Calculated properties

Within r²SCAN, SrHfZrIr2 (I-4m2) is found to have a bare conduction-electron plasma energy Ep of 3.32 eV, a minimum unscreened plasma energy over polarizations of 3.06 eV, a lowest-energy plasmon of 10.60 eV, a solar energy absorption of an opaque layer of 52 %, a fraction of daylight transmitted by a 10-nm-thick film of 30 % and a hyperbolic bandwidth of 0.00 eV.
Within r2SCAN+rVV10, AgCuAl2Te4 (I-4) is found to have a Vzz(Te) of -19.3 ×10²¹ V/m² and a quadrupole asymmetry parameter for tellurium of 0.82.
Within r2SCAN+rVV10, monoclinic La6As2PTe3 (C2/m) is found to have a formation energy of -1.91 eV atom⁻¹.
tetragonal Au2Ca3 (P4/mbm) was studied in r²SCAN, where its worst-axis ρ0λ equals 21.1 ×10⁻¹⁶ Ω m².
TaFe2Pd (P4/mmm) was studied in r²SCAN, where its interband imaginary permittivity ε″ at 0.5 eV equals 34, its interband imaginary permittivity ε″ at 0.75 eV equals 34, its interband imaginary permittivity ε″ at 1 eV equals 25, its interband imaginary permittivity ε″ at 1.25 eV equals 22, its interband imaginary permittivity ε″ at 1.5 eV equals 21 and its interband imaginary permittivity ε″ at 2 eV equals 35.
Within r²SCAN, hexagonal InZr4PN2 (P-6m2) is found to have a zirconium 4d occupation number per atom of 2.8, an occupied Zr 4d band center relative to the Fermi level of -3.16 eV, an indium 5s occupation number per atom of 1.2, an occupied In 5s band center relative to the Fermi level of -5.73 eV, an indium 5p occupation number per atom of 2.2 and an occupied In 5p band center relative to the Fermi level of -2.71 eV.
Within r²SCAN, hexagonal Ga3Zr5 (P6_3/mcm) is found to have an elastic modulus c11 of 226 GPa, an elastic modulus c12 of 81.4 GPa, an elastic modulus c13 of 55.2 GPa, an elastic modulus c33 of 191 GPa and an elastic modulus c44 of 69.6 GPa.
Tl2CdGeTe4 (I-42m) was studied in r2SCAN with spin–orbit coupling, where its valence-band spin splitting Δv equals 0.00 meV, its spin-splitting coefficient αVB equals 0.06 eV Å and its magnitude of the conduction-band spin splitting equals 6 meV.
Within r2SCAN+rVV10 shifted to the HSE06 gap, monoclinic Sn3Pb2S8 (C2/m) is found to have a calculated absorption onset energy minus bandgap of 0.74 eV, an E_onset (direct absorption, α = 10/μm) of 2.65 eV, a direct contribution to the absorption coefficient at 589 nm of 6.2 per μm and an ideal solar cell efficiency for a 0.5 μm thick absorber with direct absorption only of 13.3 %.
monoclinic AmAlRa2O5 (P2_1) was studied in r²SCAN, where its volume equals 17.3 Å³/atom.
Within r²SCAN, monoclinic Ga2IrY2 (C2/m) is found to have a L* (CIELAB colour) of 74, a CIELAB a* (+ red, − green) of 0.00, a b* value of 3 and a C* (CIELAB color) of 3.
Within HSE, Ba2CuUO6 (I4/m) is found to have a maximum absolute local magnetic moment on Cu (atomic-sphere integration) of 0.74 Bohr magnetons.
orthorhombic In7Mg5Ba (Imm2) was studied in r²SCAN, where its absorption cross section per unit volume of a small sphere in water from 400 to 700 nm equals 8.9 μm²/μm³ and its absorption cross section per unit volume of a small sphere in water from 700 to 1350 nm equals 2.8 μm²/μm³.
Within r²SCAN, tetragonal RhCoY2B2N2 (P-4m2) is found to have an unscreened plasma frequency of 2.99 eV, a root-mean-square Fermi velocity of 4.72 ×10⁵ m/s, a ρ·λ of 27.6 ×10⁻¹⁶ Ω m², a minimum plasma frequency of 2.84 eV, a maximum plasma frequency of 3.07 eV and an electrical resistivity times electron mean free path (ρ·λ) for transport along the best axis of 24.5 ×10⁻¹⁶ Ω m².
Ni2CoTe2 (Ibam) was studied in r²SCAN, where its Ni 3d projected DOS at the Fermi level (states/eV per Ni atom) equals 0.52, its Co 3d projected DOS at the Fermi level (states/eV per Co atom) equals 0.56, its Te 5s projected DOS at the Fermi level (states/eV per Te atom) equals 0.021 and its Te 5p projected DOS at the Fermi level (states/eV per Te atom) equals 0.24.
Within r2SCAN+rVV10, Tl2ThI4Br2 (C2/m) is found to have an electron effective mass m* of 0.55 m₀.
Within r2SCAN+rVV10, K2SnTe2S (C2/m) is found to have a formation energy of -0.86 eV atom⁻¹.
orthorhombic AuRh2Ca6 (Immm) was studied in r²SCAN, where its DOS at the Fermi level (SOC included) equals 0.48 per eV per atom.
MnNb4Te8 (P63/mmc) was studied in r2SCAN+rVV10, where its DOS at the Fermi level (SOC included) equals 0.28 per eV per atom.
Within r2SCAN+rVV10, Fr2NaInCl6 (Fm-3m) is found to have a highest Cl NQR frequency of 11.7 MHz.
monoclinic C16H12CoN6S2 (C2/c) was studied in r2SCAN+rVV10, where its cobalt 3d occupation number per atom equals 7.2, its occupied Co 3d band center relative to the valence band maximum equals -2.10 eV, its carbon 2p occupation number per atom equals 2.5, its occupied C 2p band center relative to the valence band maximum equals -5.34 eV, its nitrogen 2p occupation number per atom equals 3.8 and its occupied N 2p band center relative to the valence band maximum equals -5.29 eV.
Within r2SCAN+rVV10, monoclinic Sn4PdS3 (Pm) is found to have a formation energy of -0.44 eV atom⁻¹.
orthorhombic Sn2NiHo (Pnma) was studied in r²SCAN, where its D(EF) equals 0.32 per eV per atom.
Within HSE, monoclinic PuZnKO5 (C2/c) is found to have a calculated minimum direct band gap of 2.75 eV.